Computed values

ordered AgTa₀.₅Nb₀.₅O₃ (C2, #5) was studied in SevenNet-0 (machine-learned potential), where its bulk modulus equals 57 GPa. CoNi₄ (C2/m, #12) was studied in EAM (force field), where its bulk modulus equals 179 GPa. In2PSb (R3m) was studied in PET-OMAD-S (machine-learned potential), where its bulk modulus equals 50 GPa. Within DFT-PBEsol, InAlGa2AsPSb2 (Cm) is found to have a bulk modulus of 60 GPa.